Task: estimate the PBEsol ΔSCF on r2SCAN+rVV10 geometries result for a surface Ga atom (bonded to 3 O, and to Cl of the adsorbate; 0.1 Å below the adsorbate-free surface's top heavy atom; Ga-O 1.80 to 1.88 Å, Ga-adsorbate Cl 2.27 Å) beside reacted SiHCl3 (split into Cl2HSi (on Ga and O) and Cl (on Ga)) on clean (010) surface of β-Ga2O3 (adsorbed at an areal density of 0.73/nm²) (remark: its lab check passed, but had no case like this; the surface is metastable, as it has a lower form; its calibration, in a metal, may not carry over; other products may be lower).
Answer: Ga 2p3/2 BE (vs. E_vac of the adsorbate-free surface, one-point calibration to experiment) 1123.86 eV

Q: What does PBEsol ΔSCF on r2SCAN+rVV10 geometries give for a surface Ga atom (bonded to 3 O, and to N of the adsorbate; 1.3 Å below the adsorbate-free surface's top heavy atom) beside the adsorbed product of the step O-Sn(NMe2)3* + H2O → O-Sn(NMe2)2(OH)* + HNMe2 (earlier: Sn(NMe2)4 binds at O-H and loses NMe2 as HNMe2) on am-InGaZnO4 with a surface OH concentration of 6.9 per nm² (adsorbed at an areal density of 0.86/nm²) (remark: its lab check passed, but had no case like this; one small patch, and a learned potential made the glass; the surface is metastable, as it has a lower form; its calibration, in a metal, may not carry over; the product may have lower forms)?
A: The Ga 2p3/2 BE (vs. E_vac of the adsorbate-free surface, one-point calibration to experiment) is 1121.85 eV.